We ran PBEsol on monoclinic SnGe<sub>2</sub>SiO<sub>8</sub> [Pm] (remark: doubtful: the cell and its end members may not have kept one structure) and found that its mixing enthalpy with respect to P2/m Ge<sub>3</sub>SiO<sub>8</sub> and P2/m Sn<sub>3</sub>SiO<sub>8</sub> is 25.77 meV atom⁻¹.